Calculated properties

crystal	symmetry	case	method	remark	result
Ti4Ru5Ni	P4/mmm	-	GGA-PBEsol	-	net magnetic moment μ 0.1 μB/atom
Ti<sub>3</sub>VC<sub>2</sub>N<sub>2</sub>	R3m	biaxially strained by -1.5% in the (0001) plane	r2SCAN meta-GGA	-	volume 9 Å^3/atom
InGaSb2	P3m1	+2% biaxial strain in the (0001) plane	GGA-PBEsol	without LO-TO splitting	top zone-centre optical mode 200 cm^-1
ordered Hf<sub>0.5</sub>Ti<sub>0.5</sub>Si	P2<sub>1</sub>/m	under uniaxial strain of -2.4% in the [100] direction, other dimensions fixed	PET-OMAD-S (machine-learned potential)	-	strain energy per atom 9.023 meV per atom; uniaxial stress (tension positive) -7.955 GPa
WC-type NbN	-	-	GGA-PBEsol	-	electronic DOS g(E<sub>F</sub>) 0.114 states/eV per atom
V<sub>4</sub>CN<sub>3</sub>	Cmmm	-	GGA-PBE	-	formation energy from the elements -0.9 eV per atom
HfSnSiGeO8	I-4m2	-	HSE06@PBE	-	computed E<sub>g</sub> 4.8 eV
Al3GaO6	R32	-	PET-MAD-S 1.6 (machine-learned potential)	-	volume 9 Å^3/atom
Ge2SnN4	Pm	-	LAK	-	computed E<sub>g</sub>^dir 1.797 eV
In5Au2Sb7	R3m	-	LAK	-	D(E) averaged from about 0.4 eV below to about 0.4 eV above E<sub>F</sub> 0.262 states/eV per atom
CdPb<sub>2</sub>Te<sub>3</sub>	P-3m1	-	SevenNet-l3i5 (machine-learned potential)	-	bulk modulus B 41 GPa
BeZn<sub>2</sub>Se<sub>3</sub>	Immm	-	GGA-PBEsol	-	formation energy from the elements -0.4 eV per atom
Hf4VN5	R-3m	-	PET-OMat-S (machine-learned potential)	-	bulk modulus B 245 GPa
YInSnMoS<sub>8</sub>	I-4m2	under an applied pressure of 3 GPa	GGA-PBEsol	-	computed E<sub>g</sub> 0.0 eV
ordered In<sub>0.5</sub>Ga<sub>0.5</sub>As	Cm	Cm ordered phase, 44% dissimilar pairs	r2SCAN meta-GGA	-	formation energy from the elements -0.4 eV per atom
AsSbSeTe2	P21/m	-	PBE+D3(BJ)	-	formation energy from the elements -0.1 eV per atom
ZrSSe	P-3m1	-	DFT-LDA	-	second-order elastic constant C<sub>44</sub> 13.60 GPa; Hill-averaged Poisson ratio 0.217
CaMgAsI	Pmm2	-	GGA-PBE	-	Θ<sub>D</sub> (elastic) 125.2 K
Sc4AlN5	C2/m	-	GGA-PBEsol	-	a-axis lattice constant 10.29 Å; unit-cell edge length b 3.107 Å; length of lattice vector c 7.608 Å; density 4.328 g/cm3; mean distance to the closest neighbouring atom 2.169 Å; lattice angle β of the conventional cell 119.2 deg
Ge4SSe3	Pm	at 4 GPa	rev-vdW-DF2	-	longest Ge bond length in the first coordination shell 2.585 Å; volumetric change -9.575 %
GaInAl2N4	P4/mmm	at 2 GPa	GGA-PBEsol	-	conduction-band effective mass 0.27 mₑ
Ga<sub>2</sub>LuAlO<sub>6</sub>	R3	-	r2SCAN meta-GGA	-	orientationally averaged effective hole mass (harmonic average) 2.144 mₑ
EuC<sub>6</sub>	P6<sub>3</sub>/mmc	-	GGA-PBEsol	doubtful	formation energy from the elements -0.2 eV per atom
CdInAlO<sub>4</sub>	Imma	biaxially strained by -2.4% in the (001) plane	GGA-PBE	-	longest O bond length in the first coordination shell 2.240 Å; lattice strain perpendicular to the (001) planes 2.863 %
Co<sub>4</sub>NiSi<sub>10</sub>	I4/m	biaxially strained by -1.5% in the (001) plane	GFN1-xTB (tight binding)	-	strain energy per atom 2.809 meV per atom; direction-averaged in-plane stress σ<sub>ip</sub> (positive for tension) -2.196 GPa
GeF<sub>4</sub>	I4/mmm	under an applied pressure of 2 GPa	HSE06@PBE	-	computed E<sub>g</sub> 6.3 eV
Hf<sub>4</sub>CN<sub>3</sub>	C2/m	C2/m ordered phase, 46% dissimilar pairs	PET-OMAD-S (machine-learned potential)	-	volume 12 Å^3/atom
TaW<sub>3</sub>S<sub>8</sub>	Pmm2	biaxially strained by -1% in the (010) plane	r2SCAN+D3(BJ)	-	longest S bond length in the first coordination shell 2.441 Å; lattice strain perpendicular to the (010) planes 0.306 %
InAlAsP	Pmm2	-	PBE+D3(BJ)	-	bulk modulus B 69 GPa
K<sub>2</sub>Li<sub>8</sub>TaNbO<sub>10</sub>	P1	-	DFT-LDA	-	longest Ta bond length in the first coordination shell 2.282 Å
GeIn2S2Te2	I-4m2	-	r2SCAN meta-GGA	-	volume 27 Å^3/atom
CeNi<sub>4</sub>Si	Cmmm	biaxially strained by -1.5% in the (001) plane	GGA-PBE	-	volume 14 Å^3/atom